Simulation summary

Task: estimate the r²SCAN result for a complex of a Ge-for-Ga substitution and a Mg-for-Ga substitution (GeGa–MgGa) in alpha-gallium(III) nitride (q = 0, point group C1).
Answer: mean separation of the defect's magnesium atom from 4 neighbouring nitrogen atoms 2.036 Å and net integrated spin magnetization 0 μB